* ZnO with 50% cation-site Mg doping in the layered-hexagonal (h-BN-type) phase, layers held planar, Zn24Mg24O48 SQS supercell, one configuration, coherent with wurtzite (0001) at +1% biaxial strain: r²SCAN+rVV10 (remark: not checked against measurements) energy relative to the wurtzite film 115.0 meV per formula unit